compound, symmetry, functional, result, measured
orthorhombic SiGeO4, "Cmmm, orthorhombic", HSE06@PBE, calculated width of the largest electronic gap close to EF 4.637 eV; calculated electronic gap between occupied and empty levels 4.637 eV, -
zinc-blende GaP, "F-43m, cubic", HSE, calculated Eg 2.39 eV, "band gap = 2.26 eV (zinc blende, indirect)"